Computed values

rev-vdW-DF2 gives a bilayer of WSSe (S-W-Se from the bottom) on WSSe (Se-W-S from the bottom) in AbA CbC stacking (stacking order: bottom → top, anions: uppercase) (remark: not checked against measurements; sensitive to the choice of valence shells) an energy relative to AbA BaB stacking of 12.40 meV per unit cell and an interlayer spacing between the facing atomic planes of 3.056 Å.
optB86b-vdW predicts that a bilayer of WSSe (S-W-Se from the bottom) on MoSSe (Se-Mo-S from the bottom) in AbA AcA stacking (site order bottom to top, uppercase = anion, coherently strained layers) (remark: not checked against measurements; sensitive to the choice of valence shells) has an energy relative to AbA BaB stacking of 68.82 meV per unit cell and an interlayer spacing between the facing atomic planes of 3.601 Å.
rev-vdW-DF2 predicts that a bilayer of MoSSe (S-Mo-Se from the bottom) on MoSSe (Se-Mo-S from the bottom) in AbA CbC stacking (stacking order: bottom → top, anions: uppercase) (remark: not checked against measurements; sensitive to the choice of valence shells) has an energy relative to AbA BaB stacking of 8.35 meV per unit cell and an interlayer spacing between the facing atomic planes of 3.007 Å.
r2SCAN+rVV10 gives a bilayer of H-WSTe (Te-W-S from the bottom) on WSe2 with its upper layer shifted 1/6 of the cell's long diagonal from AbA AcA stacking (sites lettered from the bottom, anions in capitals, strained to a common lattice, AbA BaB is at 1/3) (remark: not checked against measurements) an energy relative to AbA BaB stacking of 49.13 meV per unit cell, an interlayer spacing between the facing atomic planes of 3.783 Å and an electrostatic potential step (vacuum above minus below) of -1398.5 mV.